Calculated properties

With DFT (r2SCAN), we obtain for La2Sc (Cmcm, #63) an a-axis length of 11.33 angstrom, a cell parameter along the b axis of 6.191 angstrom, a c lattice constant of 5.684 angstrom, a crystallographic density D_x of 5.378 g/cm^3 and a mean nearest-neighbor separation of 3.404 angstrom. With DFT (r2SCAN), we obtain for Ga2Sc (P2_1/m, #11) an a-axis length of 4.215 angstrom, a cell parameter along the b axis of 3.724 angstrom, a c lattice constant of 7.313 angstrom, a crystallographic density D_x of 5.572 g/cm^3, a mean nearest-neighbor separation of 2.772 angstrom and a mean interatomic distance between gallium and its 8 nearest neighbouring atoms of 2.862 angstrom. Calculations on As4Ga5P (I-4m2, #119) (-1.6% biaxial strain in the (001) plane) with hybrid DFT (HSE06) yield an a-axis length of 3.923 angstrom, a c lattice constant of 28.58 angstrom, a crystallographic density D_x of 5.130 g/cm^3, a mean nearest-neighbor separation of 2.421 angstrom, a shortest Ga–neighbor distance in the first coordination shell of 2.382 angstrom and a maximum first-shell bond length around gallium of 2.439 angstrom. With DFT (r2SCAN), we obtain for AlGa3La4 (Cm, #8) (+1% biaxial strain in the (001) plane) an a-axis length of 9.347 angstrom, a cell parameter along the b axis of 8.622 angstrom, a c lattice constant of 6.185 angstrom, a crystallographic density D_x of 5.704 g/cm^3, a mean nearest-neighbor separation of 2.954 angstrom and a shortest Ga–neighbor distance in the first coordination shell of 2.634 angstrom.